DFT results

DFT (r2SCAN) gives Co8MnS8 [Fm-3m] a reflectivity at 450 nm of 55 %, a reflectivity at 550 nm of 54 %, a reflectivity at 633 nm of 55 % and a reflectivity at 650 nm of 55 %.

DFT (r2SCAN) gives C3Ti4 [No. 12] a reflectivity at 450 nm of 43 %, a reflectivity at 550 nm of 44 %, a reflectivity at 633 nm of 45 % and a reflectivity at 650 nm of 46 %.

r2SCAN+rVV10 gives BaAg2Bi2 [I4/mmm] a reflectivity at 450 nm of 47 %, a reflectivity at 550 nm of 46 %, a reflectivity at 633 nm of 45 % and a reflectivity at 650 nm of 46 %.

r2SCAN+rVV10 gives La4SbTeS2 [Imma] a reflectivity at 450 nm of 26 %, a reflectivity at 550 nm of 24 %, a reflectivity at 633 nm of 20 % and a reflectivity at 650 nm of 20 %.

DFT (r2SCAN) predicts that Ir3MnTi4 [No. 139] has a reflectivity at 450 nm of 58 %, a reflectivity at 550 nm of 60 %, a reflectivity at 633 nm of 56 % and a reflectivity at 650 nm of 55 %.

DFT (r2SCAN) predicts that Sr2Au4Al3Ge [P-4m2] has a reflectivity at 450 nm of 64 %, a reflectivity at 550 nm of 70 %, a reflectivity at 633 nm of 74 % and a reflectivity at 650 nm of 75 %.

DFT (r2SCAN) predicts that AlCr4V [No. 216] has a reflectivity at 450 nm of 65 %, a reflectivity at 550 nm of 68 %, a reflectivity at 633 nm of 65 % and a reflectivity at 650 nm of 66 %.

DFT (r2SCAN) gives AgGa3Sn4Sr2 [No. 115] a reflectivity at 450 nm of 59 %, a reflectivity at 550 nm of 62 %, a reflectivity at 633 nm of 59 % and a reflectivity at 650 nm of 58 %.

DFT (r2SCAN) predicts that Pd9AgBi2 [P4/mmm] has a reflectivity at 450 nm of 62 %, a reflectivity at 550 nm of 67 %, a reflectivity at 633 nm of 66 % and a reflectivity at 650 nm of 66 %.

DFT (r2SCAN) gives Ca2Pd4Si3 [No. 64] a reflectivity at 450 nm of 46 %, a reflectivity at 550 nm of 58 %, a reflectivity at 633 nm of 59 % and a reflectivity at 650 nm of 59 %.

DFT (r2SCAN) predicts that cubic Laves phase Rh2Y has a reflectivity at 450 nm of 62 %, a reflectivity at 550 nm of 62 %, a reflectivity at 633 nm of 68 % and a reflectivity at 650 nm of 69 %.

DFT (r2SCAN) gives Ag2In4LaPd [No. 166] a reflectivity at 450 nm of 57 %, a reflectivity at 550 nm of 58 %, a reflectivity at 633 nm of 60 % and a reflectivity at 650 nm of 59 %.

r2SCAN+rVV10 predicts that Pd2SbTe2 [P63/mmc] has a reflectivity at 450 nm of 66 %, a reflectivity at 550 nm of 64 %, a reflectivity at 633 nm of 62 % and a reflectivity at 650 nm of 62 %.

DFT (r2SCAN) predicts that ZrPd2Zn3 [P4mm] has a reflectivity at 450 nm of 44 %, a reflectivity at 550 nm of 53 %, a reflectivity at 633 nm of 60 % and a reflectivity at 650 nm of 61 %.

DFT (r2SCAN) gives Au2Ga2SrY [No. 164] a reflectivity at 450 nm of 40 %, a reflectivity at 550 nm of 53 %, a reflectivity at 633 nm of 59 % and a reflectivity at 650 nm of 60 %.

DFT (r2SCAN) gives AlFe2Ni9 [No. 123] a reflectivity at 450 nm of 64 %, a reflectivity at 550 nm of 69 %, a reflectivity at 633 nm of 70 % and a reflectivity at 650 nm of 69 %.

r2SCAN+rVV10 predicts that Bi2Cu2InO4Se2 [No. 139] has a reflectivity at 450 nm of 24 %, a reflectivity at 550 nm of 22 %, a reflectivity at 633 nm of 21 % and a reflectivity at 650 nm of 21 %.

DFT (r2SCAN) gives FeScZn4 [No. 216] a reflectivity at 450 nm of 54 %, a reflectivity at 550 nm of 54 %, a reflectivity at 633 nm of 58 % and a reflectivity at 650 nm of 59 %.

DFT (r2SCAN) predicts that AuGaSrZn2 [No. 44] has a reflectivity at 450 nm of 66 %, a reflectivity at 550 nm of 68 %, a reflectivity at 633 nm of 70 % and a reflectivity at 650 nm of 71 %.

DFT (r2SCAN) gives Ag2Al10La [No. 69] a reflectivity at 450 nm of 74 %, a reflectivity at 550 nm of 77 %, a reflectivity at 633 nm of 79 % and a reflectivity at 650 nm of 79 %.

DFT (r2SCAN) predicts that Ho3Ir [No. 62] has a reflectivity at 450 nm of 45 %, a reflectivity at 550 nm of 48 %, a reflectivity at 633 nm of 52 % and a reflectivity at 650 nm of 53 %.

DFT (r2SCAN) gives InPd5Sc6 [No. 71] a reflectivity at 450 nm of 28 %, a reflectivity at 550 nm of 35 %, a reflectivity at 633 nm of 49 % and a reflectivity at 650 nm of 52 %.

DFT (r2SCAN) gives AuCu2Sc [No. 139] a reflectivity at 450 nm of 42 %, a reflectivity at 550 nm of 48 %, a reflectivity at 633 nm of 50 % and a reflectivity at 650 nm of 51 %.

r2SCAN+rVV10 gives SrNiSb [P63/mmc] a reflectivity at 450 nm of 28 %, a reflectivity at 550 nm of 46 %, a reflectivity at 633 nm of 41 % and a reflectivity at 650 nm of 39 %.

DFT (r2SCAN) predicts that ZrNiAl [P-62m] has a reflectivity at 450 nm of 55 %, a reflectivity at 550 nm of 58 %, a reflectivity at 633 nm of 59 % and a reflectivity at 650 nm of 61 %.

DFT (r2SCAN) predicts that AlLaPd4 [No. 65] has a reflectivity at 450 nm of 52 %, a reflectivity at 550 nm of 57 %, a reflectivity at 633 nm of 59 % and a reflectivity at 650 nm of 59 %.

DFT (r2SCAN) predicts that AuIn2PtSr [No. 129] has a reflectivity at 450 nm of 60 %, a reflectivity at 550 nm of 71 %, a reflectivity at 633 nm of 69 % and a reflectivity at 650 nm of 69 %.

DFT (r2SCAN) gives Ir4LaSe8 [No. 166] a reflectivity at 450 nm of 39 %, a reflectivity at 550 nm of 38 %, a reflectivity at 633 nm of 37 % and a reflectivity at 650 nm of 37 %.

DFT (r2SCAN) gives AgCa8Ga2 [No. 12] a reflectivity at 450 nm of 56 %, a reflectivity at 550 nm of 54 %, a reflectivity at 633 nm of 55 % and a reflectivity at 650 nm of 57 %.

DFT (r2SCAN) predicts that LuNiSi3 [No. 65] has a reflectivity at 450 nm of 51 %, a reflectivity at 550 nm of 51 %, a reflectivity at 633 nm of 50 % and a reflectivity at 650 nm of 50 %.

DFT (r2SCAN) gives InPdSc4Zn2 [No. 166] a reflectivity at 450 nm of 43 %, a reflectivity at 550 nm of 45 %, a reflectivity at 633 nm of 48 % and a reflectivity at 650 nm of 47 %.

DFT (r2SCAN) gives Nb2Zn2Al [Cmmm] a reflectivity at 450 nm of 53 %, a reflectivity at 550 nm of 54 %, a reflectivity at 633 nm of 55 % and a reflectivity at 650 nm of 55 %.